Simulation summary

| compound | symmetry | case | functional | remark | result |
|---|---|---|---|---|---|
| RhAl | Pm-3m | isolated [111] wire in vacuum, 0.44 nm in diameter,, 6 atoms per repeat, as Al3Rh3, 300 K, current along the wire | RPBE on rescaled r2SCAN geometries | not checked against measurements; its moments gain little, and may vanish with more k-points | ballistic conductance (Fermi level shifted by -0.2 eV) 1.37 G₀; ballistic conductance (Fermi level shifted by -0.1 eV) 1.63 G₀; ballistic conductance (Fermi level shifted by +0.1 eV) 1.91 G₀; ballistic conductance (Fermi level shifted by +0.2 eV) 2.00 G₀ |
| NiAl | Pm-3m | isolated [100] wire in vacuum, 2.14 nm in diameter,, 88 atoms per repeat, as Al44Ni44, 300 K, current along the wire | PBEsol on rescaled r2SCAN geometries | not checked against measurements; the k-mesh may miscount a channel | ballistic conductance 40.3 G₀; ballistic conductance per cross-sectional area 0.866 ×10¹⁵ S/m²; ratio to the bulk's ballistic conductance per area 0.870; ratio to the bulk's conductivity (at the same constant relaxation time) 0.561 |